Computed values

rev-vdW-DF2 predicts that the Ir(CF3C(O)CC(CF3)O) adsorbate on the Ir(100) slab has an intramolecular C–F bond length of the adsorbed species of 1.35 Å.